Computed values

| Compound | Symmetry | Method | Result |
|---|---|---|---|
| Cs2PbF5 | Immm | r²SCAN | volume 24.5 Å^3/atom |
| KTbHgBr6 | P-31c | r2SCAN+rVV10 | splitting of the top two valence bands 0.00 eV |
| AgGa6Al | P-1 | r²SCAN | E_f 0.10 eV per atom |
| Ti8C5O3 | R-3m | r²SCAN | Im ε_inter at ħω = 0.5 eV 62; Im ε_inter at ħω = 0.75 eV 23; Im ε_inter at ħω = 1 eV 11; Im ε_inter at ħω = 1.25 eV 11; Im ε_inter at ħω = 1.5 eV 14; Im ε_inter at ħω = 2 eV 9.3 |
| C14H14N4O7 | P2_1 | HSE | calculated band-gap energy 2.61 eV |
| Lu2WO6 | P2_12_12_1 | HSE | calculated smallest direct gap 5.01 eV; calculated band-gap energy (incl. SOC) 4.89 eV; calculated lowest direct energy gap with spin–orbit effects 4.89 eV |
| Co8Zn | I4/mmm | r²SCAN | Js 1.67 T; spin polarization ratio at the Fermi level -61 % |
| Y4ZnTe3 | Cmmm | r2SCAN+rVV10 | Bader volume averaged over Y sites 17.4 Å³; Bader volume averaged over Zn sites 34.7 Å³; Bader volume averaged over Te sites 40.4 Å³ |
| TiAuSi | Pnma | r²SCAN | Bader volume averaged over Ti sites 10.9 Å³; Bader volume averaged over Au sites 21.5 Å³; Bader volume averaged over Si sites 14.8 Å³ |
| Pd5ZnAl2 | Pbam | r²SCAN | volume 14.2 Å^3/atom |
| C4H11NO2S | Pmn2_1 | r2SCAN+rVV10 | electron effective mass 1.00 mₑ |
| CaAg3Au2 | C2/m | r²SCAN | average Bader charge of Ca 1.45 e; average Bader charge of Ag 0.00 e; average Bader charge of Au -0.72 e |
| KSrAsO4·8H2O | I4_1md | r²SCAN | B/G 2.75; longitudinal speed of sound 5.17 km/s; transverse wave speed cT 2.56 km/s; mean sound speed 2.87 km/s; T_Debye 403 K; minimum phonon thermal conductivity 1.3 W/m·K |
| MgSc2S4 | Pnma | r²SCAN | splitting of the top two valence bands 0.03 eV |
| Ba2CaCl6 | Immm | r2SCAN+rVV10 | splitting of the top two valence bands 0.03 eV |
| C6H8CdCl2N2 | P2_1/m | r2SCAN+rVV10 | Bader volume averaged over N sites 13.5 Å³; Bader volume averaged over H sites 5.3 Å³; Bader volume averaged over Cd sites 15.6 Å³; Bader volume averaged over C sites 10.4 Å³; Bader volume averaged over Cl sites 32.1 Å³ |